First-principles data

crystal  space group  theory  particle sphericity from the Wulff construction
Ba<sub>2</sub>VS<sub>4</sub>  Pnma  r²SCAN  0.90